Calculated properties

Calculations on the (100) surface of Ni₃Fe [P4/nmm] (4.9 Å film) with EAM (force field) yield a surface energy γ of 1.97 J/m².